DFT (LDA) gives Fe₄Co (I4/mmm, tetragonal) a net magnetization of 2.28 Bohr magnetons per atom.
LDA (VWN) gives MoNi2Sn (Fm-3m) (+0.5% biaxial strain in the (001) plane) a net magnetization of 0.16 Bohr magnetons per atom.
DFT-r2SCAN predicts that MnNbGa2 (P21) (on the lattice of MnNbSi2) has a net magnetization of 0.55 Bohr magnetons per atom.
DFT-r2SCAN gives VSnS₄ (P2/m, monoclinic) (uniaxial strain ε = -1.6% along [001]) a net magnetization of 0.17 Bohr magnetons per atom.
DFT-PBEsol gives MnFe₅ (P3̄m1, trigonal) (+1.5% (0001) biaxial strain) a net magnetization of 1.92 Bohr magnetons per atom.
DFT-PBE gives TiV₂NbO₈ (Pm, monoclinic) a net magnetization of 0.23 Bohr magnetons per atom.
DFT-PBE predicts that Cs₂TiPAs (Immm, orthorhombic) has a net magnetization of 0.16 Bohr magnetons per atom.
DFT-HSE06 predicts that LaVS₄ (P2/m, monoclinic) (fixed LaVSe₄ cell) has a net magnetization of 0.33 Bohr magnetons per atom.
RPBE predicts that manganese aluminum (Pm3̄m, cubic) (fixed MnZn cell) has a net magnetization of 0.00 Bohr magnetons per atom.
r²SCAN+rVV10 gives a two-dimensional (2D) nanosheet of manganese telluride a net magnetization of 1.40 Bohr magnetons per atom.
DFT-PBEsol predicts that LuLaFe₄ (F4̄3m, cubic) has a net magnetization of 1.24 Bohr magnetons per atom.
DFT-PBE gives GaVTe₄ (P2/m, monoclinic) a net magnetization of 0.00 Bohr magnetons per atom.
PW91 gives Ba2La2MnO6 (I4/mmm) (-1.5% uniaxial strain along [110], other dimensions held) a net magnetization of 0.37 Bohr magnetons per atom.
DFT-PBE predicts that Na₂KCrF₆ (Fm3̄m, cubic) has a net magnetization of 0.30 Bohr magnetons per atom.
DFT-PBEsol predicts that WCr₃O₈ (Pm, monoclinic) has a net magnetization of 0.62 Bohr magnetons per atom.
DFT-PBEsol gives FeGeSi (Ima2, orthorhombic) a net magnetization of 0.36 Bohr magnetons per atom.
DFT-PBEsol predicts that HfMoN2F2 (P-4m2) has a net magnetization of 0.32 Bohr magnetons per atom.
DFT-r2SCAN predicts that RbZnFeF₆ (Imma, orthorhombic) has a net magnetization of 0.00 Bohr magnetons per atom.
PBE0 gives NaMnBi (P4/nmm) a net magnetization of 0.00 Bohr magnetons per atom.
DFT-PBE predicts that RuCoNi₂Al₄ (Pmmm, orthorhombic) has a net magnetization of 0.02 Bohr magnetons per atom.
DFT-PBEsol gives RuFe (Cmmm, orthorhombic) a net magnetization of 1.63 Bohr magnetons per atom.
PW91 gives Cr₂PBi (P6̄m2, hexagonal) a net magnetization of 1.48 Bohr magnetons per atom.
HSEsol gives InGaCuO₄ (R3m, rhombohedral) a net magnetization of 0.14 Bohr magnetons per atom.
DFT-PBE predicts that K₂CoTiO₄ (Pmm2, orthorhombic) (remark: doubtful) has a net magnetization of 0.03 Bohr magnetons per atom.